crystal; system; theory; remark; result
hydroxylated anatase TiO2(001) slab with 4.7 terminally bound OH per nm² of surface; "surface Ti atom (bonded to 5 O, and to O of the adsorbate; 1.6 Å below the adsorbate-free surface's top heavy atom) beside the adsorbed product of the step O-Ti(NMe2)3* + O3 → O-Ti(NMe2)2(NMeCH2-OOOH)* (earlier: Ti(NMe2)4 binds at O-H and loses NMe2 as HNMe2), adsorbed at a surface density of 0.78 × 10¹⁴ per cm²"; r2SCAN ΔSCF on r2SCAN+rVV10 geometries; "its lab check passed, but had no case like this; the real surface's full reconstruction is left out; the product may have lower forms; less sure for a transition metal in a compound"; Ti 2p3/2 XPS shift due to initial-state effects, measured from the substrate's own peak -0.15 eV
bare α-Al2O3(0001); Ti atom (bonded to 4 Br, and to 3 O of the surface) of intact adsorbed TiBr4, coverage 0.73 per nm²; r2SCAN ΔSCF on r2SCAN+rVV10 geometries; "not checked against measurements; partly dissociated, with a bond stretched by over 18%; less sure for a transition metal in a compound"; initial-state Ti 2p3/2 chemical shift referenced to Ti bonded to 4 Br atoms in the free TiBr4 molecule 0.45 eV
α-SiO2(0001) (quartz) with 9.7 geminal Si–OH groups per nm²; Ti atom (bonded to 4 F, and to 2 O of the surface) of intact adsorbed TiF4, adsorbed at a surface density of 0.70 × 10¹⁴ per cm²; r2SCAN ΔSCF on r2SCAN+rVV10 geometries; "not checked against measurements; less sure for a transition metal in a compound"; initial-state Ti 2p3/2 chemical shift referenced to Ti bonded to 4 F atoms in the free TiF4 molecule -0.71 eV